First-principles data

Lu6P3TeSe2 (C2/m) by GGA-PBEsol (remark: without LO-TO splitting) => highest Γ-point phonon frequency 346 1/cm